Computed values

ZrPdPtTl (F4̄3m) was studied in SevenNet-0 (machine-learned potential), where its softest optical mode frequency at q = 0 (negative if unstable) equals 48.49 cm⁻¹.

Within LAK, CrNb₄ (I4/m) is found to have a density of states N(E) averaged over approximately EF ± 0.2 eV of 1.207 states/eV per atom.

Sr2PbO4 (I4/mmm) was studied in BEEF-vdW (remark: without LO-TO splitting), where its ω_max(Γ) equals 582 cm⁻¹.

OsTlCl₆ (R3̄m) was studied in LDA, where its maximum spin magnetic moment on a single atom equals 1.504 Bohr magnetons.

Ti2ZnGa (P4/mmm) (+1.2% biaxial strain in the (001) plane) was studied in WC, where its density of states N(E) averaged over approximately EF ± 0.2 eV equals 0.908 states/eV per atom and its avg. Fermi velocity vF equals 2.375 10⁵ m/s.

Within r²SCAN, Hf4RuN4 (I4/m) is found to have a formation energy from the elements of -1.53 eV/atom.

Within PBEsol, ZrCo₂Ga Heusler alloy ((001) plane strained biaxially by +2%, remaining dimensions unchanged) is found to have a density of states N(E) averaged over approximately EF ± 0.2 eV of 0.468 states/eV per atom, an avg. Fermi velocity vF of 3.018 10⁵ m/s, a spin polarization ratio near the Fermi energy of 69.19 %, a maximum spin magnetic moment on a single atom of 0.583 Bohr magnetons, a magnetocrystalline anisotropy energy (positive for an easy axis) of 0.002 meV atom⁻¹ and a uniaxial magnetocrystalline anisotropy constant Ku (positive for easy axis) of 0.025 MJ/m³.

Within rVV10, C₆H₁₄N₄O₄Te₂ (P1̄) is found to have an incompressibility of 11 GPa.

Within PBEsol, Ba2IrNiZn6 (R-3m) (+2% uniaxial strain along [1-100]) is found to have a density of states N(E) averaged over approximately EF ± 0.2 eV of 0.462 states/eV per atom, an E_strain of 1.035 meV atom⁻¹ and a σ (uniaxial, tension positive) of 0.756 GPa.

Within HSE06, Sr₄CuAuAs₂ (P4/mmm) is found to have a formation energy from the elements of -0.84 eV/atom.

Mn₅Ge (P6̄2m) was studied in MACE-MPA-0 (machine-learned potential) (remark: without LO-TO splitting), where its ω_max(Γ) equals 219 cm⁻¹.

VHg₅Ag₂ (I4/mmm) was studied in PBEsol, where its average volume per atom equals 19.1 Å³/atom.

Within HSE12s, Os2BC3 (Fmm2) is found to have an average volume per atom of 9.6 Å³/atom.

MgSn₃O₄ (P4mm) (P = 1 GPa) was studied in revTPSS, where its effective mass of electrons equals 0.40 m_0.

Within PBEsol+DMFT, IrCu₂Ni (I4/mmm) ((100)-plane biaxial strain: -0.8%) is found to have a largest persistent d-electron local moment in the paramagnet of 0.280 Bohr magnetons, a largest instantaneous d-shell moment m_inst of 1.028 Bohr magnetons and a quasiparticle mass enhancement 1/Z of 1.348.

CH₄As₂Te (P2₁/c) was studied in HSE06+D3(BJ), where its theoretical minimum direct band gap equals 1.869 eV and its hole effective mass (harmonic mean over directions) equals 3.121 m_0.

Within PBEsol, MgCd₃ZnS₃Se₂ (P1) (P1 chemical order, 47% hetero-pairs) (remark: doubtful: it relaxed to a cell whose proportions differ from the given one's by over 8%) is found to have a hole effective mass (harmonic mean over directions) of 0.340 m_0 and a configurational energy relative to the ordered Cm structure containing 37% unlike pairs of -11.56 meV atom⁻¹.

Within HSEsol, Sc₄GeTe₃ (Pm3̄m) (remark: doubtful) is found to have a density of states N(E) averaged over approximately EF ± 0.2 eV of 0.310 states/eV per atom.

coesite (SiO₂) (C2/c) ((100)-plane biaxial strain: +2%) was studied in DD-RSH-CAM, where its threshold energy for strong absorption (10 per micrometer) equals 11.91 eV, its power reflection coefficient at 589 nm equals 3.565 %, its 589 nm refractive index equals 1.466, its optical extinction coefficient at a wavelength of 589 nm equals 0.000, its 193 nm refractive index equals 1.519 and its optical extinction coefficient at a wavelength of 193 nm equals 0.000. Experimentally, unstrained SiO2 (moganite, C2/c) has a refractive index of 1.52 (at 589 nm, mean index).

CaIn₅O₈ (F4̄3m) (P = 10 GPa) was studied in PBEsol, where its theoretical band gap equals 0.00 eV.

Mg₅Zr₄ (I4/mmm) was studied in MACE-MPA-0 (machine-learned potential), where its second-order elastic constant C44 equals 49.86 GPa, its VRH Poisson's ratio equals 0.269, its polycrystalline P-wave velocity equals 4.715 km s⁻¹, its transverse wave speed cT in a polycrystalline solid equals 2.649 km s⁻¹ and its θD^el equals 309.9 K.

Within HSE06, LaBi₂O₄Cl (P4/mmm) ((001) plane strained biaxially by +1%, remaining dimensions unchanged) is found to have an effective mass of electrons of 0.30 m_0.

Within r²SCAN, Co₃Ag₂Cu₂ (Cm) (P = 5 GPa) is found to have a theoretical band gap of 0.00 eV.

Within PET-OMAD-S+D3(BJ) (machine-learned potential), ScSiSe₃ (P3̄1m) is found to have a shear modulus (VRH average) of 27.38 GPa, a Hill-averaged Young's modulus of 67.35 GPa, a second-order elastic constant C11 of 113.6 GPa, a second-order elastic constant C12 of 25.15 GPa, a second-order elastic constant C13 of 15.91 GPa and a second-order elastic constant C33 of 56.20 GPa.